Computed values

When TlTa2S4 (R-3m) is calculated with r2SCAN+rVV10, the mean atomic volume is 20.8 Å³/atom.
We ran perturbation theory (r2SCAN) on Cd<sub>2</sub>AgLuTe<sub>4</sub> (I-42m, tetragonal) (temperature: 300, bands: hse06, carriers: electrons, doping: 19) and found that its high-frequency dielectric constant used as input to AMSET is 6.9.
We ran r²SCAN on tetragonal perovskite Ti<sub>2</sub>BiKO<sub>6</sub> and found that its mass per unit volume is 6.15 g/cc and its cohesive energy per atom is 5.57 eV/atom. Experiment gives K0.5Bi0.5TiO3 (alloy, tetragonal, P4mm) a density of 5.77 g/cm³ (ceramic, 298 K, X-ray density, powder XRD Rietveld).
When Mo<sub>2</sub>ScNaO<sub>8</sub> (P-3m1, trigonal) is calculated with HSE, the theoretical minimum direct energy gap is 5.20 eV.